First-principles data

DLPNO-CCSD(T)/CBS//B3LYP-D4 plus ωB97M-V/SMD solvation predicts that the Si–Cl bond-breaking reaction of SiCl3-Cl with water in the aqueous phase (associative mechanism, in pure water, 3 extra water molecules treated explicitly) (remark: this method missed its lab check) has a Gibbs energy of the reactant complex relative to the separated reactants (25 °C) of 28.4 kJ/mol, a Gibbs energy of the first transition state relative to the separated reactants (Si-O forms, 25 °C) of 51.3 kJ/mol, a Gibbs energy of the first intermediate relative to the separated reactants (adduct, 25 °C) of 23.1 kJ/mol, a Gibbs energy of the second transition state relative to the separated reactants (H transfer, 25 °C) of 31.4 kJ/mol, a Gibbs energy of the second intermediate relative to the separated reactants (adduct, 25 °C) of 15.6 kJ/mol and a Gibbs energy of the third transition state relative to the separated reactants (Si-Cl breaks, 25 °C) of 19.1 kJ/mol.
r2SCAN-D4/SMD//B3LYP-D4 gives the aqueous cleavage of the Ge-O bond of Ge(GeH3)3-OGeH3 (a cluster model of germanium's native oxide) by OH⁻ (3 additional explicit H₂O, etchant at 1 mol L⁻¹, associative reaction path) (remark: this method missed its lab check) a Gibbs energy of the reactant complex relative to the separated reactants (25 °C) of 26.8 kJ/mol, a Gibbs energy of the first transition state relative to the separated reactants (Ge-O forms and H transfer, 25 °C) of 30.4 kJ/mol, a Gibbs energy of the intermediate relative to the separated reactants (adduct, 25 °C) of 33.9 kJ/mol and a Gibbs energy of the product complex relative to the separated reactants (25 °C) of 8.7 kJ/mol.